Simulation summary

A neutral Se-on-Pb antisite in Pb2SSe (space group R-3m) (28-atom cell, from the pure elements) was studied in WC (remark: doubtful: it includes the strain energy of another functional's geometry), where its formation enthalpy equals 2.00 eV.

Within optB88-vdW, a neutral Al vacancy (site 3 of 3) in TiWAl6 (space group Cmmm) (32-atom cell, from the pure elements) (remark: doubtful: it includes the strain energy of another functional's geometry) is found to have a formation enthalpy of 1.33 eV.

Within r2SCAN, the neutral molybdenum vacancy (site 1 of 2) in ordered W0.6Mo0.4N (space group Cm, no. 8) (relative to the pure elements, supercell of 30 atoms) is found to have a formation enthalpy of -1.65 eV.

Within LDA, a neutral Se vacancy in rock-salt PbSe (space group Fm-3m) (32-atom cell, Se-rich) (remark: doubtful: it includes the strain energy of another functional's geometry) is found to have a formation enthalpy of 2.60 eV.

A neutral Si vacancy in Co3NiSi8 (space group Pm-3m) (24-atom cell, from the pure elements) was studied in SCAN (remark: doubtful: it includes the strain energy of another functional's geometry), where its formation enthalpy equals 2.59 eV.

Within MACE-MPA-0+D3(BJ) (machine-learned potential), a neutral Li interstitial in 2H-WSe2 (space group P63/mmc) (under +1% of biaxial strain in the (0001) plane, 24-atom cell, Se-rich) is found to have a formation enthalpy of -1.26 eV.

The neutral cobalt vacancy in cobalt blue (CoAl2O4) (relative to the pure elements, supercell of 28 atoms) was studied in PBEsol (remark: doubtful), where its formation enthalpy equals 2.23 eV.

A neutral Ni-on-Na antisite in O'3-NaNiO2 (space group C2/m) (36-atom cell, from the pure elements) was studied in PBEsol (remark: doubtful), where its formation enthalpy equals 2.06 eV.

Within rev-vdW-DF2, the neutral molybdenum vacancy (site 1 of 2) in TiMo3S8 (space group P-6m2, no. 187) (relative to the pure elements, supercell of 36 atoms) is found to have a formation enthalpy of 6.76 eV.

Within PBE, the neutral titanium vacancy in ordered Zr0.5Ti0.5O2 (space group Pmc2_1, no. 26) (relative to the pure elements, supercell of 24 atoms) is found to have a formation enthalpy of 15.50 eV.

A neutral sulfur antisite on the molybdenum site (site 4 of 4) in ordered MoS0.25Se0.25Te1.5 (space group P3m1, no. 156) (relative to the pure elements, supercell of 36 atoms) was studied in LDA (remark: doubtful: it includes the strain energy of another functional's geometry), where its formation enthalpy equals 3.92 eV.

Within PBEsol, the neutral oxygen vacancy (next to 1 Sn and 1 Ti) in Ba2SnTiO6 (space group Amm2, no. 38) (relative to the pure elements, supercell of 30 atoms) is found to have a formation enthalpy of 4.23 eV.